Calculated properties

The (1 0 0) face of Ru2CuAl (Pmn21, orthorhombic) (4.3 Å thick film) was studied in DFT-PBEsol, where its surface energy σ equals 1.80 J/m2.
The (1 0 0) face of Li7Sn2 (Cmmm, orthorhombic) (9.7 Å thick film) was studied in PET-MAD-S 1.6 (machine-learned potential), where its surface energy σ equals 0.59 J/m2.
Within revPBE, the (1 1 0) face of ordered Sc0.8In0.2N (I4/mmm, tetragonal) (4.6 Å thick film) (remark: doubtful: it includes the strain energy of another functional's geometry) is found to have a surface energy σ of 0.95 J/m2.
The (1 0 0) face of CoPdSi2 (P21, monoclinic) (9.2 Å thick film) was studied in DFT-PBE (remark: doubtful: it includes the strain energy of another functional's geometry), where its surface energy σ equals 0.78 J/m2.
The (0 1 0) face of PtNiSi2 (Pmn21, orthorhombic) (16.2 Å thick film) was studied in DFT-PBEsol (remark: doubtful: it includes the strain energy of another functional's geometry), where its surface energy σ equals 2.07 J/m2.
Within DFT-r2SCAN, the (11-20) face of Co2NiSi6 (P-3m1, trigonal) (3.8 Å thick film) is found to have a surface energy σ of 1.72 J/m2.
The (1 1 0) face of cubic aluminum nitride (F-43m, cubic) (9.3 Å thick film) was studied in DFT (LDA) (remark: doubtful: it includes the strain energy of another functional's geometry), where its surface energy σ equals 2.62 J/m2.
Within MACE-MPA-0 (machine-learned potential), the (1 0 0) face of lithium iron arsenide (P4/nmm, tetragonal) (3.8 Å thick film) is found to have a surface energy σ of 1.10 J/m2.
Within rigid-ion Morse (force field), the (1 0 0) face of zinc metasilicate (C2/m, monoclinic) (5.9 Å thick film) (remark: doubtful: this method may have relaxed the cell to another structure than the given one) is found to have a surface energy σ of 0.62 J/m2.
Within PET-MAD-S 1.6 (machine-learned potential), the (0001) surface of C40 TaSi2 (P6222) (6.6 Å film) is found to have a surface energy σ of 2.29 J/m2.
The (010) surface of monoclinic Li2ZrO3 (C2/c) (13.6 Å film) was studied in DFT-PBEsol (remark: doubtful: it includes the strain energy of another functional's geometry), where its surface energy σ equals 2.59 J/m2.
Within DFT-r2SCAN, the (0 1 0) face of HfMoO5 (Cm, monoclinic) (5.7 Å thick film) is found to have a surface energy σ of 0.42 J/m2.